Relaxed structures from a DFT study of Al on Si's site next to F on O's site in SiO2 (P3221)

They can include metastable forms and reference structures, such as a clean host or a free molecule. Learned potentials proposed many of the starting structures, and made any amorphous part.

A periodic cell (AlFO95Si47, charge -2), relaxed in r2SCAN:
144
Lattice="-12.2978 4.2601 0 -2.4596 -12.7802 0 7.3787 4.2601 10.8319" pbc="T T T"
Si -6.036 -10.489 0.047
Si -10.989 -1.993 0.001
Si -6.018 -1.972 0.026
Si -8.523 2.253 0.007
Si -8.574 -6.341 0.052
O -11.998 -6.054 0.627
O -2.156 -5.977 0.638
O -9.516 -1.756 0.631
O -11.946 2.477 0.601
O -7.058 2.513 0.623
O -4.603 -10.162 0.665
O -7.114 -6.102 0.683
O -4.551 -1.783 0.656
O -2.203 -11.104 1.026
O -4.637 -6.787 1.119
O -9.572 -6.88 1.201
O -7.046 -2.458 1.176
O -2.092 -2.505 1.177
O -11.986 -2.429 1.175
O -9.505 1.766 1.196
O -4.601 1.801 1.206
Si -1.183 -6.568 1.817
Si -11.028 -6.543 1.818
Si -6.057 -6.539 1.837
Si -8.517 -2.238 1.8
Si -3.539 -2.237 1.834
Si -10.985 1.985 1.805
Si -6.067 2.049 1.818
Si -3.519 -10.542 1.887
O -1.671 -7.955 2.359
O -9.032 -3.621 2.448
O -11.517 0.597 2.426
O -11.587 -7.89 2.494
O -4.062 -3.608 2.497
O -6.603 0.672 2.469
O -1.678 0.818 2.497
O -6.571 -7.884 2.558
O -10.907 -5.386 2.94
O -5.98 -5.34 2.917
O -3.462 -1.082 2.943
O -6.057 3.2 2.943
O -1.111 -5.405 2.966
O 1.348 -1.175 2.983
O -8.46 -1.114 2.959
Al -2.871 -8.705 3.44
Si -0.181 -4.262 3.587
Si -10.008 -4.222 3.59
Si -5.047 -4.227 3.619
Si -7.534 0.03 3.621
Si -2.586 0.113 3.616
Si -7.603 -8.461 3.673
Si -10.049 4.247 3.654
O -3.693 -7.262 4.048
O -8.567 -7.255 4.173
O -10.95 -3.065 4.194
O -6.012 -3.066 4.204
O -1.089 -3.083 4.216
F -2.33 3.07 4.169
O -8.501 1.14 4.273
O 1.297 1.077 4.325
O -3.625 1.071 4.367
O -1.612 -0.563 4.738
O -1.918 -9.24 4.819
O -9.105 -4.792 4.805
O -4.187 -4.82 4.841
O 0.749 -4.848 4.78
O -6.609 -0.596 4.786
O -9.084 3.63 4.796
O -4.452 3.713 4.977
Si -3.67 -6.305 5.296
Si -3.476 2.411 5.332
Si -8.593 -6.204 5.399
Si 1.263 -6.246 5.394
Si -6.087 -1.988 5.404
Si -1.141 -1.954 5.375
Si -8.541 2.26 5.443
Si 1.177 2.251 5.449
O -2.214 -6.089 5.998
O -7.126 -6.003 6.033
O 0.32 -1.764 6.038
O -9.579 -1.756 6.052
O -4.643 -1.78 6.079
O -7.085 2.507 6.054
O 2.672 2.514 6.062
O -2.254 2.517 6.425
O -4.652 -6.797 6.507
O 0.264 -6.776 6.546
O -7.115 -2.516 6.535
O -2.149 -2.449 6.541
O -4.57 1.788 6.516
O 2.76 -2.505 6.614
O -7.137 6.068 6.558
O 0.286 1.66 6.677
Si -6.087 -6.525 7.162
Si -1.213 -6.547 7.165
Si -3.601 -2.268 7.211
Si 1.292 -2.252 7.229
Si -8.557 -2.247 7.205
Si -5.997 1.998 7.154
Si 3.698 2.037 7.204
Si -1.14 1.933 7.378
O -4.056 -3.683 7.838
O -6.564 0.618 7.807
O -4.16 4.901 7.842
O -1.69 -7.917 7.874
O 3.219 -7.879 7.869
O 0.752 -3.628 7.871
O 3.227 0.643 7.87
O -1.591 0.511 8.008
O -5.987 -5.395 8.32
O -1.126 -5.402 8.316
O 3.843 -5.373 8.346
O -3.553 -1.181 8.407
O 1.352 -1.124 8.388
O -5.996 3.093 8.364
O 3.793 3.155 8.376
O -0.966 2.997 8.591
Si 2.302 -8.516 9.039
Si -5.039 -4.273 8.978
Si -0.192 -4.285 9.008
Si -7.487 0.019 8.984
Si 2.299 0.014 9.031
Si -5.062 4.235 8.995
Si -2.626 -0.056 9.097
Si -0.091 4.241 9.088
O -5.95 -3.096 9.579
O 3.875 -3.103 9.642
O 1.402 -7.382 9.738
O -1.133 -3.15 9.67
O -3.555 1.112 9.702
O 1.384 1.169 9.692
O -6.004 5.361 9.671
O -1.068 5.369 9.704
O -6.55 -0.621 10.129
O -4.085 3.642 10.139
O -4.148 -4.907 10.172
O 0.734 -4.905 10.17
O 3.227 -0.623 10.186
O 5.722 3.6 10.151
O -1.762 -0.689 10.31
O 0.907 3.714 10.252
Si -6.079 -2.019 10.789
Si 3.781 -2.003 10.825
Si 6.259 2.236 10.814

A periodic cell (AlFO95Si47, charge +1, net moment 1 μB), relaxed in HSEsol:
144
Lattice="-12.3311 4.2716 0 -2.4662 -12.8149 0 7.3987 4.2716 10.8366" pbc="T T T"
Si -8.554 -6.283 0.023
Si -3.619 -6.306 -0.001
Si -11.034 -2.003 0.033
Si -8.552 2.236 0.013
O -12.063 -6.068 0.638
O -12.052 2.446 0.606
O -4.648 -10.302 0.651
O -2.177 -6.057 0.666
O -7.12 -6.041 0.707
O -9.588 -1.714 0.668
O -4.656 -1.717 0.653
O -7.111 2.458 0.673
O -2.2 -11.061 1.141
O -7.122 -2.474 1.129
O -9.591 1.736 1.13
O -4.638 1.746 1.121
O -9.59 -6.769 1.157
O -4.64 -6.778 1.154
O -12.03 -2.505 1.195
O -2.198 -2.453 1.178
Si -3.644 -10.8 1.8
Si -11.044 -6.532 1.792
Si -6.077 -6.537 1.823
Si -1.155 -6.522 1.817
Si -8.561 -2.226 1.794
Si -3.652 -2.209 1.808
Si -11.04 1.992 1.776
Si -6.073 1.97 1.799
O -9.09 -3.608 2.43
O -4.19 -3.591 2.429
O -11.541 -7.893 2.477
O -6.582 -7.911 2.491
O -1.659 -7.904 2.468
O 0.777 -3.638 2.458
O -6.577 0.607 2.475
O -1.718 0.663 2.468
O -3.54 -9.666 2.943
O -10.971 -5.381 2.919
O 1.383 -1.13 2.899
O -5.973 3.101 2.943
O -5.972 -5.432 2.997
O -1.09 -5.399 2.971
O -8.458 -1.137 2.97
O -3.571 -1.111 2.979
Si -7.516 -8.591 3.6
Si -2.579 -8.569 3.596
Si -5.062 -4.251 3.596
Si -0.144 -4.266 3.616
Si -10.045 -4.237 3.551
Si -7.515 -0.016 3.626
Si -2.628 0.016 3.627
Si -10.021 4.252 3.594
O -8.483 -7.461 4.248
O -3.491 -7.4 4.259
O -6.008 -3.183 4.322
O -10.951 -3.13 4.263
O -1.068 -3.133 4.278
O -8.44 1.117 4.283
O -3.564 1.13 4.312
O 1.372 1.1 4.265
O -1.669 -9.207 4.749
O -9.104 -4.925 4.69
O -4.057 -4.863 4.71
O -1.665 -0.623 4.745
O -9.088 3.606 4.736
O 0.795 -4.905 4.756
O -6.586 -0.665 4.768
O -4.153 3.634 4.795
Si -8.741 -6.328 5.311
Si -3.509 -6.218 5.339
Si 1.317 -6.272 5.411
Si -6.089 -2.028 5.446
Si -1.14 -1.988 5.407
Si -8.565 2.248 5.419
Si 1.287 2.226 5.407
Si -3.663 2.248 5.463
F -7.236 -6.059 5.995
O -2.113 -5.986 6.063
O -9.561 -1.78 6.055
O -4.644 -1.799 6.103
O 0.305 -1.746 6.06
O -7.132 2.519 6.097
O -2.217 2.503 6.109
O 2.736 2.465 6.065
O -4.586 -6.757 6.453
O 0.317 -6.762 6.574
O -7.113 -2.511 6.59
O -2.151 -2.452 6.569
O 2.746 -2.506 6.565
O -4.69 1.782 6.609
O 0.263 1.772 6.556
O -7.142 6.051 6.557
Si -1.121 -6.506 7.233
Si -8.571 -2.275 7.223
Si -3.583 -2.207 7.236
Si 1.304 -2.244 7.219
Si -1.169 2.028 7.234
Si 3.729 2.006 7.238
Al -6.102 -6.698 7.256
Si -6.154 1.966 7.251
O -9.079 -3.673 7.84
O -6.677 0.556 7.821
O -1.674 -7.874 7.858
O 0.781 -3.612 7.879
O 3.266 0.626 7.895
O -1.65 0.669 7.928
O -4.353 4.753 7.856
O -4.015 -3.579 7.96
O -5.829 -5.337 8.241
O -1.073 3.185 8.345
O 3.81 -5.453 8.4
O -1.062 -5.388 8.38
O -3.529 -1.073 8.368
O 1.391 -1.124 8.371
O 3.836 3.143 8.36
O -6.133 2.992 8.493
Si 2.329 -8.557 9.011
Si -0.127 -4.256 9.038
Si -7.572 -0.04 9.02
Si 2.33 -0.011 9.044
Si -0.129 4.295 9.011
Si -4.973 -4.222 9.063
Si -2.587 0.025 9.063
Si -5.202 4.166 9.076
O 1.422 -7.415 9.674
O -6.004 -3.172 9.688
O 3.861 -3.168 9.698
O -1.056 -3.138 9.717
O -3.525 1.139 9.732
O 1.417 1.136 9.699
O -6.109 5.33 9.721
O -1.07 5.428 9.658
O 5.74 3.592 10.129
O -4.121 -4.911 10.225
O 0.804 -4.916 10.17
O -6.617 -0.673 10.152
O 3.26 -0.664 10.18
O -1.664 -0.641 10.199
O -4.211 3.615 10.218
O 0.796 3.645 10.15
Si 1.314 -6.291 10.82
Si -6.115 -2.032 10.832
Si 6.207 2.223 10.831
Si 1.307 2.279 10.826

A periodic cell (AlFO95Si47), relaxed in HSEsol:
144
Lattice="-12.3311 4.2716 0 -2.4662 -12.8149 0 7.3987 4.2716 10.8366" pbc="T T T"
Si -6.093 -10.568 0
Si -13.501 -6.253 0.025
Si -8.559 -6.284 0.018
O -9.581 -1.74 0.643
O -4.663 -1.721 0.642
O -4.658 -10.317 0.669
O -2.183 -6.062 0.66
O -12.064 -5.996 0.696
O -7.126 -6.035 0.701
O -12.07 2.46 0.652
O -7.124 2.474 0.66
O -4.653 -6.769 1.131
O -12.025 -2.51 1.138
O -7.121 -2.48 1.124
O -2.209 -2.485 1.141
O -9.594 1.758 1.128
O -4.654 1.761 1.14
O -2.193 -11.034 1.16
O -9.595 -6.761 1.154
Si -3.637 -10.79 1.818
Si -11.037 -6.514 1.813
Si -6.08 -6.527 1.819
Si -1.142 -6.547 1.788
Si -8.562 -2.23 1.783
Si -3.652 -2.227 1.788
Si -11.036 1.999 1.792
Si -6.097 2.002 1.799
O -1.608 -7.949 2.417
O -9.082 -3.604 2.442
O -4.191 -3.598 2.424
O -11.543 -7.884 2.478
O -6.586 -7.906 2.475
O 0.8 -3.637 2.478
O -6.593 0.639 2.484
O -1.691 0.667 2.497
O -3.538 -9.649 2.946
O -1.053 -5.426 2.94
O -8.468 -1.121 2.943
O -3.556 -1.116 2.945
O 1.393 -1.129 2.923
O -6.004 3.146 2.932
O -10.925 -5.398 2.972
O -5.977 -5.422 2.985
Si -7.512 -8.576 3.599
Si -2.564 -8.536 3.571
Si -5.045 -4.265 3.609
Si -0.138 -4.288 3.611
Si -10.007 -4.24 3.587
Si -7.529 -0.009 3.62
Si -2.621 -0.003 3.627
Si -10.013 4.263 3.603
O -3.441 -7.344 4.169
O -8.436 -7.434 4.28
O -6 -3.177 4.308
O -1.075 -3.164 4.271
O -10.921 -3.135 4.292
O -8.458 1.116 4.288
O -3.566 1.099 4.315
O 1.383 1.108 4.279
O -1.658 -9.19 4.73
O -9.048 -4.903 4.718
O -4.056 -4.875 4.714
O -9.074 3.616 4.74
O 0.794 -4.918 4.764
O -6.604 -0.671 4.756
O -1.686 -0.667 4.752
O -4.144 3.599 4.756
Si -8.666 -6.301 5.357
Si -3.555 -6.266 5.363
Si 1.318 -6.275 5.436
Si -6.092 -2.032 5.436
Si -1.176 -2.037 5.416
Si -8.57 2.251 5.421
Si 1.295 2.254 5.404
Si -3.656 2.235 5.451
F -7.201 -6.019 6.046
O -2.104 -6.015 6.022
O -9.565 -1.754 6.084
O -4.655 -1.777 6.099
O 0.264 -1.78 6.081
O -7.137 2.507 6.1
O -2.209 2.477 6.095
O 2.745 2.488 6.064
O -4.572 -6.805 6.445
O 0.319 -6.768 6.595
O -7.122 -2.512 6.577
O -2.194 -2.521 6.561
O 2.729 -2.496 6.557
O -4.687 1.777 6.596
O 0.275 1.797 6.558
O -7.13 6.068 6.559
Si -1.145 -6.506 7.21
Si -8.564 -2.266 7.237
Si -3.627 -2.263 7.24
Si 1.291 -2.248 7.225
Si -1.165 2.028 7.23
Si 3.742 2.02 7.23
Al -5.978 -6.64 7.347
Si -6.14 1.978 7.252
O -6.656 0.572 7.84
O -4.309 4.764 7.807
O -1.677 -7.873 7.867
O 3.239 -7.924 7.855
O -4.136 -3.617 7.924
O 0.796 -3.616 7.902
O 3.264 0.638 7.88
O -1.633 0.653 7.909
O -1.071 -5.383 8.362
O 3.843 -5.447 8.416
O -3.51 -1.115 8.362
O 1.389 -1.112 8.362
O 3.841 3.145 8.366
O -1.081 3.176 8.352
O -6.026 -5.369 8.457
O -6.109 3.022 8.474
Si 2.329 -8.554 9.024
Si -0.136 -4.269 9.038
Si -7.558 -0.019 9.036
Si -2.581 0.004 9.035
Si 2.33 0.002 9.031
Si -5.151 4.2 9.027
Si -0.149 4.306 9.008
Si -5.083 -4.255 9.069
O 1.409 -7.426 9.696
O -5.985 -3.09 9.715
O -1.058 -3.145 9.719
O 3.849 -3.143 9.675
O -3.516 1.133 9.686
O 1.411 1.147 9.683
O -6.065 5.345 9.702
O -1.086 5.439 9.658
O 5.732 3.6 10.147
O -4.127 -4.871 10.222
O 0.793 -4.929 10.173
O -6.622 -0.612 10.202
O -1.662 -0.643 10.186
O 3.26 -0.646 10.17
O -4.175 3.621 10.178
O 0.775 3.65 10.153
Si 3.775 -2.02 10.826
Si 6.22 2.224 10.82
Si -3.625 2.265 10.823
Si 1.298 2.285 10.816
Si -1.174 6.544 10.831

A periodic cell (AlFO95Si47, charge -2), relaxed in HSEsol:
144
Lattice="-12.3311 4.2716 0 -2.4662 -12.8149 0 7.3987 4.2716 10.8366" pbc="T T T"
Si -6.042 -1.991 0.024
Si -8.554 2.247 0.013
Si -6.058 -10.534 0.051
Si -8.606 -6.385 0.061
O -12.01 2.472 0.624
O -4.656 -10.182 0.706
O -12.066 -6.072 0.656
O -7.167 -6.141 0.722
O -2.198 -5.987 0.655
O -9.573 -1.768 0.656
O -4.595 -1.801 0.68
O -7.112 2.523 0.656
O -2.249 -11.094 1.012
O -4.678 -6.8 1.092
O -7.096 -2.458 1.147
O -2.13 -2.509 1.149
O -12.056 -2.421 1.14
O -9.636 -6.901 1.181
O -9.563 1.777 1.175
O -4.649 1.812 1.178
Si -1.2 -6.566 1.806
Si -11.07 -6.544 1.821
Si -6.074 -6.547 1.841
Si -8.545 -2.228 1.799
Si -3.555 -2.226 1.833
Si -11.024 2.002 1.806
Si -6.09 2.076 1.821
Si -3.546 -10.545 1.897
O -1.681 -7.944 2.36
O -11.622 -7.87 2.528
O -9.043 -3.596 2.475
O -4.06 -3.576 2.533
O -11.542 0.627 2.451
O -6.613 0.716 2.501
O -1.667 0.854 2.52
O -6.559 -7.875 2.596
O -10.908 -5.373 2.912
O -1.095 -5.402 2.94
O -5.96 -5.331 2.888
O -8.455 -1.089 2.93
O -3.444 -1.05 2.905
O -6.038 3.243 2.916
O 1.37 -1.154 2.958
Al -2.852 -8.718 3.436
Si -0.17 -4.277 3.586
Si -10.015 -4.23 3.59
Si -5.042 -4.236 3.621
Si -7.536 0.032 3.623
Si -2.57 0.116 3.613
Si -7.597 -8.48 3.679
Si -10.067 4.257 3.659
O -3.69 -7.311 4.072
O -8.562 -7.29 4.194
O -10.958 -3.093 4.216
O -6.011 -3.103 4.233
O -1.077 -3.121 4.238
F -2.319 3.034 4.222
O -8.503 1.113 4.306
O -3.602 1.047 4.39
O 1.316 1.045 4.366
O -1.6 -0.6 4.701
O -1.893 -9.293 4.779
O -4.188 -4.861 4.821
O 0.755 -4.893 4.757
O -9.119 -4.83 4.784
O -6.613 -0.63 4.758
O -9.099 3.603 4.766
O -4.448 3.695 4.96
Si -3.693 -6.337 5.3
Si -3.485 2.396 5.337
Si 1.254 -6.278 5.394
Si -8.624 -6.231 5.4
Si -6.116 -2.01 5.407
Si -1.156 -1.977 5.369
Si 1.171 2.243 5.449
Si -8.572 2.251 5.445
O -2.256 -6.121 6.025
O -7.18 -6.02 6.065
O -9.644 -1.767 6.082
O -4.696 -1.798 6.114
O 0.284 -1.784 6.059
O -7.136 2.511 6.081
O 2.645 2.51 6.092
O -4.702 -6.804 6.485
O 0.229 -6.792 6.518
O -7.175 -2.512 6.51
O -2.194 -2.446 6.507
O -4.621 1.784 6.474
O -2.316 2.503 6.479
O -7.192 6.094 6.53
O 2.734 -2.501 6.592
O 0.243 1.687 6.653
Si -6.02 2.013 7.146
Si -1.225 -6.551 7.166
Si -6.114 -6.521 7.166
Si -3.621 -2.258 7.214
Si -8.593 -2.235 7.208
Si 1.284 -2.24 7.228
Si 3.7 2.059 7.206
Si -1.157 1.955 7.39
O -6.577 0.65 7.825
O -1.684 -7.902 7.907
O 3.237 -7.865 7.899
O -4.059 -3.655 7.876
O 0.764 -3.598 7.906
O 3.249 0.68 7.9
O -4.163 4.954 7.871
O -1.568 0.544 8.053
O -5.982 -5.378 8.297
O -1.106 -5.387 8.283
O 3.873 -5.361 8.323
O -5.979 3.119 8.334
O 3.825 3.192 8.349
O -3.531 -1.156 8.382
O 1.371 -1.092 8.354
O -0.949 3.035 8.573
Si 2.33 -8.544 9.042
Si -5.039 -4.281 8.988
Si -0.174 -4.299 9.009
Si -7.491 0.021 8.982
Si 2.317 0.018 9.029
Si -5.053 4.24 8.994
Si -2.607 -0.061 9.106
Si -0.073 4.257 9.097
O -5.95 -3.133 9.626
O -1.112 -3.197 9.71
O 3.911 -3.134 9.67
O -3.537 1.082 9.737
O 1.408 1.153 9.714
O -5.995 5.331 9.707
O -1.043 5.363 9.742
O 1.444 -7.439 9.785
O 0.752 -4.964 10.134
O -6.553 -0.651 10.098
O -4.072 3.614 10.105
O 5.757 3.561 10.114
O -4.153 -4.954 10.153
O 3.234 -0.658 10.159
O 0.925 3.697 10.235
O -1.754 -0.734 10.295
Si -6.108 -2.029 10.799
Si 3.78 -2.02 10.825
Si 6.27 2.216 10.816
Si -3.624 2.257 10.833
